Calculated properties

MnNiCl2Br2 (C2/m); LDA (VWN)+U; total magnetic moment per atom 1.17 μ_B/atom
tetragonal Pb2RuTiO6 (I4/m); DFT (LDA); total magnetic moment per atom 0.00 μ_B/atom
rhombohedral La2FeGaO6 (R-3); r2SCANh (remark: not the ground state); total magnetic moment per atom 0.50 μ_B/atom
Fe2PtB2 (Cmcm); DFT-PBE; total magnetic moment per atom 0.73 μ_B/atom